Calculated properties

crystal  case  theory  remark  result
a-SiO2 (4.1 OH/nm²)  reaction O-[C4H12NSi]* + Ru(EtCp)(NC4H4) → O-Ru(NC4H4)* + [C4H12NSi]EtCp (Ru(EtCp)(NC4H4) = (ethylcyclopentadienyl)(pyrrolyl)ruthenium) at a full inhibitor layer of bis(dimethylamino)dimethylsilane (bound by SiMe2(NMe2)2 + H* → SiC4H12N* + C2H7N; 2.1 per nm²), 1.45 nm² cell  r²SCAN+rVV10  not checked against measurements; a higher saddle may lie on the way; from a constrained structure, not a true saddle; one patch of a glass that a learned potential made; the slab has a lower form  E_TS − E(separated reactants) 3.02 eV; activation barrier from the adsorbed state 3.70 eV
bare (0001) face of ruthenium  reaction HfCp2Me2 → Hf(C5H5)Me2* + C5H5* (HfCp2Me2 = bis(cyclopentadienyl)dimethylhafnium), 1.01 nm² cell  optB88-vdW//r²SCAN+rVV10  r2SCAN+rVV10 missed its lab check on barriers; a higher saddle may lie on the way  E_TS − E(separated reactants) -1.53 eV
amorphous Si3N4 with 4.3 NH2 and 4.3 NH per nm²  reaction [C5H7O2]* + Mo(MeCp)(CO)2(NO) → [C5H7O2]Mo(MeCp)(CO)(NO)* + CO (Mo(MeCp)(CO)2(NO) = dicarbonyl(methylcyclopentadienyl)(nitrosyl)molybdenum) at a full inhibitor layer of acetylacetone (enol) (bound by Hacac + NH2* → C5H7O2* + NH3; 3.4 per nm²), less one molecule per cell,, 1.16 nm² cell  rev-vdW-DF2//r²SCAN+rVV10  not checked against measurements; an unconfirmed saddle; its edge-sharing tetrahedra may be unusually reactive; one patch of a glass that a learned potential made; the slab has a lower form  E_TS − E(separated reactants) 0.95 eV; activation barrier from the adsorbed state 1.68 eV
bare (110) face of tungsten  reaction HfCp2Me2 → Hf(C5H5)2Me* + Me* (HfCp2Me2 = bis(cyclopentadienyl)dimethylhafnium) at a full inhibitor layer of butylphosphonic acid (bound by BuPO3H2 → PC4H10O3* + ½ H2; 5.4 per nm²), less one molecule per cell,, 1.48 nm² cell  rev-vdW-DF2//r²SCAN+rVV10  not checked against measurements; from a constrained structure, not a true saddle; the inhibitors move aside, over an unknown barrier; the reference layer relaxed to a lower form  E_TS − E(separated reactants) 5.76 eV; inhibitor-induced shift in transition-state energy (inhibited minus uninhibited surface, each at its best site) 7.64 eV